First-principles data

HSE06 run on Ag₃SCl [R32, No. 155] finished: computed smallest direct gap = 2.04 eV